Calculated properties

r²SCAN run on CrBO3 (R-3c) finished: modulus of rigidity = 125 GPa, Young modulus = 314 GPa
r2SCAN+U run on PbMo3O14P2 (P21/m) finished: modulus of rigidity = 26 GPa, Young modulus = 70 GPa